[Ag(C2H3O2)(OH)]− in water, linear, singlet, ligand bound by 1 carboxyl O; ligand, in any protonation state: acetate; B3LYP-D4/C-PCM with no outer waters; Ag–O(carboxyl) distance: 2.124 Å; Ag–O distance to the hydroxido ligand: 2.081 Å